DFT results

Task: estimate the r²SCAN result for La2RuGa2 [C2/m].
Answer: rigidity modulus 26.6 GPa, modulus of elasticity 70.5 GPa, Poisson's ratio 0.32, density 7.40 g cm⁻³, bulk modulus 66.1 GPa and universal elastic anisotropy index 1.0

Q: What does r²SCAN give for Ti5Co4Ir [P4/mmm]?
A: The rigidity modulus is 93.4 GPa, the modulus of elasticity is 238 GPa, the Poisson's ratio is 0.28, the density is 8.11 g cm⁻³, the bulk modulus is 177 GPa and the universal elastic anisotropy index is 0.00.